{"compound": "Nb4Al", "space_group": "I4/m, #87", "system": "in the unit cell of AlW4", "method": "r2SCAN", "remark": "without LO-TO splitting", "highest phonon wavenumber at q = 0 (without LO–TO splitting) [cm⁻¹]": 338}
{"compound": "TaNa3Se3S", "space_group": "Cm, #8", "method": "PBEsol", "remark": "without LO-TO splitting", "highest phonon wavenumber at q = 0 (without LO–TO splitting) [cm⁻¹]": 411}
{"compound": "CrZnF6", "space_group": "R-3, #148", "method": "LDA+U", "remark": "doubtful: it relaxed to a cell whose proportions differ from the given one's by over 8%; without LO-TO splitting", "highest phonon wavenumber at q = 0 (without LO–TO splitting) [cm⁻¹]": 613}
{"compound": "SrNa2GeI6", "space_group": "R3, #146", "method": "r2SCAN", "remark": "without LO-TO splitting", "highest phonon wavenumber at q = 0 (without LO–TO splitting) [cm⁻¹]": 152}